Simulation summary

compound; symmetry; functional; result
Ba2Te3O8; C2/c; r2SCAN+rVV10; "electron DOS mass mde 4.8 m_0; NC (300 K) 2.7e+20 cm^-3; energy separation to the next conduction band 0.00 eV; hole effective mass 15 m_0; mdh* 16 m_0; effective density of states at the valence band edge at 300 K 1.6e+21 cm^-3"
Rb4AgAuAs2; C2/m; r2SCAN+rVV10; "energy above the convex hull 0.0 meV/atom; atomization energy per atom 2.58 eV atom⁻¹; density 5.20 g/cm^3; formation energy with SOC -0.525 eV atom⁻¹"
Y3MgRh8; R3m; r2SCAN; "interband contribution to ε2 at 0.5 eV 73; interband contribution to ε2 at 0.75 eV 67; interband contribution to ε2 at 1 eV 68; interband contribution to ε2 at 1.25 eV 48; interband contribution to ε2 at 1.5 eV 45; interband contribution to ε2 at 2 eV 24"
ScMoAl; Imma; r2SCAN; "energy width ΔE of the hyperbolic window 0.00 eV; interband ε2 averaged over 800–2500 nm 39"
quaternary Heusler MnCoNiAl; -; r2SCAN; "G-modulus 112 GPa; Young modulus 279 GPa; Poisson's ratio (μ) 0.25; density 7.04 g/cm^3; bulk modulus B 182 GPa; universal anisotropy index (5G_V/GR + KV/KR − 6) 0.81"
MgNiBr4; R-3m; r2SCAN+U+rVV10; "energy above the convex hull 8 meV/atom; density 4.45 g/cm^3"
RbTlBeBr4; P21/m; r2SCAN+rVV10; "average atomic basin volume of rubidium from Bader analysis 26.9 Å^3; average atomic basin volume of thallium from Bader analysis 33.5 Å^3; average atomic basin volume of beryllium from Bader analysis 2.1 Å^3; average atomic basin volume of bromine from Bader analysis 38.4 Å^3"
Ba2Ti6O11N2; Cm; r2SCAN; "energy above the convex hull 17 meV/atom; atomization energy per atom 6.57 eV atom⁻¹; density 4.71 g/cm^3"
Ca4Ir8As7; P21/m; r2SCAN; total DOS at the Fermi energy calculated with SOC 0.41 per eV per atom
TaSeCl; P21/m; r2SCAN+rVV10; heat of formation -1.2 eV atom⁻¹
Ba5Pd6Ge6; Im-3m; r2SCAN; "absolute value of the nuclear quadrupole coupling constant of germanium 13.8 MHz; highest pure quadrupole resonance frequency of germanium 2.30 MHz"
Y4PdAl12; Im-3m; r2SCAN; "σ_abs/V for a small spherical nanoparticle in water at λ = 400–700 nm 12 μm²/μm³; σ_abs/V for a small spherical nanoparticle in water at λ = 700–1350 nm 4.4 μm²/μm³"
CoHf6N4; Cmcm; r2SCAN; "occupation n_3d per Co atom 7.8; centroid of the occupied Co 3d PDOS (EF = 0) -2.30 eV; occupation n_5d per Hf atom 2.6; centroid of the occupied Hf 5d PDOS (EF = 0) -3.46 eV; occupation n_2p per N atom 4.1; centroid of the occupied N 2p PDOS (EF = 0) -5.65 eV"
CaSc4O6; Cmcm; r2SCAN; "elastic stiffness constant C44 54.3 GPa; elastic stiffness constant C55 70.6 GPa; elastic stiffness constant C66 119 GPa"
CH6BeCl3P; Pc; r2SCAN+rVV10; splitting of the top two valence bands 0.00 eV
Nb4Rh; Fmmm; r2SCAN; "L* (CIELAB colour) 82; a* coordinate in CIELAB color space 3; b* (CIELAB color) 4; C*ab 5"
Cs2UO2F4; C2/m; r2SCAN shifted to the HSE06 gap with spin–orbit coupling; "long-wavelength index of refraction 1.59; ε∞ 2.53; index of refraction n for 589 nm light 1.60; Δn (long-wavelength limit) 0.137; Δn at 589 nm 0.142; constringence 64"
NiRh3Ga; Cmcm; r2SCAN; "average atomic basin volume of nickel from Bader analysis 10.5 Å^3; average atomic basin volume of rhodium from Bader analysis 14.8 Å^3; average atomic basin volume of gallium from Bader analysis 10.7 Å^3"
zinc-blende boron phosphide; F-43m; r2SCAN with spin–orbit coupling; "valence-band spin-orbit splitting ΔSO 0.040 eV; spin-splitting energy ΔE (VB) 0.00 meV; conduction-electron spin splitting 0.00 meV"
LaCoIn2Te; P4/mmm; r2SCAN+rVV10; "reflectance at 450 nm 49 %; reflectance at 550 nm 44 %; reflectance at 633 nm 45 %; reflectance at 650 nm 46 %"
YZr2Cu4Ge4; Immm; r2SCAN; "closest Cu–Ge contact distance 2.43 Å; closest Y–Ge contact distance 2.88 Å; closest Zr–Ge contact distance 2.89 Å"
CaAg3Zn2; Cmcm; r2SCAN; "ε′(633 nm) -15; absorptive part ε2 of the complex permittivity for 633 nm light 15"
Na3Sc2(PO4)3; Cc; r2SCAN; "first-order pressure coefficient of the electronic gap 52.4 meV/GPa; calculated hydrostatic deformation potential of the gap (dE_g/dlnV) -4.51 eV; calculated change in the smallest direct energy gap per unit volumetric strain -4.73 eV; bulk modulus B 86.1 GPa"
Sr4Ga3; P-3; r2SCAN; heat of formation -0.4 eV atom⁻¹
MoRe2Te4; P1; r2SCAN+rVV10; "average atomic basin volume of molybdenum from Bader analysis 14.4 Å^3; average atomic basin volume of rhenium from Bader analysis 16.4 Å^3; average atomic basin volume of tellurium from Bader analysis 32.3 Å^3"
SmPdAl; Pnma; r2SCAN; "energy width ΔE of the hyperbolic window 0.00 eV; interband ε2 averaged over 800–2500 nm 39"
Pd2Ag6Au3; P-1; r2SCAN; "Bader partial charge averaged over Pd sites -0.10 e; Bader partial charge averaged over Ag sites 0.15 e; Bader partial charge averaged over Au sites -0.24 e"
Cu3O2(AsO4); Cmc21; HSE06; largest absolute integrated magnetization in any Cu atomic sphere 0.76 μB
YbMn(PO4)2; P-1; r2SCAN+U shifted to the HSE06 gap; "589 nm refractive index along an indicatrix axis inclined at 41° to a 1.72; refractive index (589 nm, 27° from c) 1.82; index of refraction at 589 nm along a principal axis tilted 24° from b 1.90"
Y2MgAg3; P-3m1; r2SCAN; "closest Mg–Ag contact distance 2.94 Å; closest Y–Ag contact distance 3.01 Å"
Mn2FeCo2IrAl2; P-4m2; r2SCAN; "interband contribution to ε2 at 3 eV 21; interband contribution to ε2 at 5 eV 7.5"
Gd2TiO5; Pnma; r2SCAN; "elastic stiffness constant C44 92.3 GPa; elastic stiffness constant C55 56.8 GPa; elastic stiffness constant C66 70.6 GPa"